ωB97M-V//ωB97X-D3(BJ) predicts that the gas-phase reaction MoOF4 + Si(OCH3)(OSiH3)3 → MoO(CH3O)F3 + SiF(OSiH3)3 (second reactant: a molecular model of a methoxy group; surface modeled: silica) (remark: not checked against measurements) has a Gibbs energy of reaction at 400 °C and 1 bar of -38.9 kJ/mol.